Computed values

1. AlIn$_{3}$S$_{6}$ (space group R3, #146): MS-PBEl formation energy -0.61 eV/atom
2. Zn$_{2}$Ca$_{2}$Eu (space group Cmmm, #65): PBEsol+SOC density of states within about 0.2 eV of the Fermi level 1.275 states/eV per atom, largest spin moment on one atom 6.650 μB, largest orbital moment on one atom, in size 0.240 μB
3. La3Ge (space group I4/mmm): PET-OMAD-S (machine-learned potential) volume 27.6 Å³/atom
4. AlLiRb$_{2}$F$_{6}$ (space group P$\bar{3}$m1, #164), (11$\bar{2}$0) biaxial strain, ε$_{∥}$ = -3%, ε$_{⊥}$ = 0: DFT-HSE06 lowest optical phonon at the zone centre (negative if imaginary) 54.83 cm⁻¹
5. Ru$_{2}$TbB$_{2}$ (space group I4/mmm, #139), under uniaxial strain of -1% in the [110] direction: DFT-PBEsol mean transverse strain 0.097 %
6. CuAlSeTe (space group I212121): DFT-PBEsol (remark: doubtful) mean electronic relative permittivity 9.512, long-wavelength refractive index (mean over directions) 3.084
7. Cs2MnF5 (space group P4/mmm): HISS calculated band gap 5.48 eV
8. CdSiAsP (space group I2$_{1}$2$_{1}$2$_{1}$, #24): DFT-r2SCAN volume 22.5 Å³/atom
9. ZnSrC$_{2}$O$_{6}$ (space group R$\bar{3}$, #148), +1.5% biaxial strain parallel to (10$\bar{1}$0): DFT-r2SCAN lattice constant c 16.88 Å, density 3.861 g/cm³, mean distance to the nearest neighbour 1.491 Å, shortest distance from Sr to its first shell of neighbours 2.539 Å, longest distance from Sr to its first shell of neighbours 2.562 Å, strain normal to the (10-10) plane -1.377 %
10. Sb2CrO2Se3 (space group I4/mmm): DFT-HSE06 formation energy -0.59 eV/atom
11. Ni$_{2}$RuY$_{3}$ (space group P4/mmm, #123): DFT-PBEsol lowest optical phonon at the zone centre (negative if imaginary) 67.82 cm⁻¹, resistivity from phonons at 300 K (in the basal plane) 14.33 μΩ cm, resistivity from phonons at 300 K (along c) 7.991 μΩ cm, electron-phonon coupling constant λ 0.189, electrons' mean free path at 300 K 12.60 nm
12. BaTe3 (space group P-421m): HSEsol+SOC calculated band gap 1.04 eV
13. TaNbN (space group P4/nmm): DFT-r2SCAN lowest optical phonon at the zone centre (negative if imaginary) 98.98 cm⁻¹
14. ZrTiAs (space group I4/mmm), at 10 GPa: DFT-HSE06 volume 16.5 Å³/atom
15. Ag$_{2}$HgSiS$_{4}$ (space group I$\bar{4}$2m, #121): PET-OMAD-S (machine-learned potential) elastic constant C44 23.48 GPa, Poisson's ratio (Hill average) 0.368, longitudinal speed of sound in a polycrystal 4.060 km/s, transverse speed of sound in a polycrystal 1.853 km/s, elastic Debye temperature 223.0 K
16. Mo$_{2}$WSi$_{6}$ (space group C222, #21): SCAN (remark: doubtful: it includes the strain energy of another functional's geometry) formation energy -0.35 eV/atom
17. Mg2PN3 (space group Cmc21), -0.5% uniaxial strain along [001]: r2SCAN+D3(BJ) calculated smallest direct gap 5.082 eV
18. K3Ta2PO9 (space group P-3m1): BLYP electron effective mass 0.57 m_e
19. Hf2N2S (space group P-3m1), +0.75% uniaxial strain along [0001]: DFT-r2SCAN volume 14.2 Å³/atom
20. rhombohedral NbKO$_{3}$, +2% biaxial strain parallel to (0001): TASK calculated smallest direct gap 4.292 eV
21. Ti$_{2}$SiSb$_{3}$ (space group P$\bar{4}$m2, #115): DFT-PBEsol bulk modulus 106 GPa
22. gamma-Si$_{3}$N$_{4}$: r2SCAN+D3(BJ) lowest optical phonon at the zone centre (negative if imaginary) 322.3 cm⁻¹, mean electronic relative permittivity 4.879, long-wavelength refractive index (mean over directions) 2.209, birefringence (extraordinary less ordinary index) 0.000 [measured: Si3N4 (amorphous): refractive index 2 (at 1060 nm, 298 K); Si3N4 (phase not stated): electronic permittivity 4]
23. Ac$_{2}$ZnO$_{4}$ (space group I4/mmm, #139): MACE-MPA-0 (machine-learned potential) elastic constant C44 52.20 GPa, Poisson's ratio (Hill average) 0.304, longitudinal speed of sound in a polycrystal 4.713 km/s, transverse speed of sound in a polycrystal 2.502 km/s, elastic Debye temperature 336.7 K
24. Ag$_{2}$TlNaTe$_{2}$ (space group P$\bar{3}$m1, #164), in the unit cell of NaTlAu$_{2}$Te$_{2}$: B1WC calculated smallest direct gap 1.112 eV